Computed values

DFT (PBEsol) predicts that CuAl2 in amorphous form (melt-quenched) (remark: a learned potential made the glass) has a characteristic distance from Cu to its nearest Cu neighbour of 2.53 Å, a typical interatomic distance from copper to the closest aluminum of 2.46 Å and a characteristic distance from Al to its nearest Al neighbour of 2.69 Å.

r²SCAN + a Boltzmann size-effect model gives ε-CoSi ((111) top surface, current in that plane and perpendicular to [10-1], single crystal with fully diffuse surfaces) (remark: not checked against measurements; its bulk resistivity comes from a calculation that missed its lab check; leaves out conduction by topological surface states) a thin-film resistivity at 295 K and 5 nm thickness of 213 μΩ·cm, a thin-film resistivity at 295 K and 10 nm thickness of 151 μΩ·cm and a thin-film resistivity at 295 K and 20 nm thickness of 114 μΩ·cm.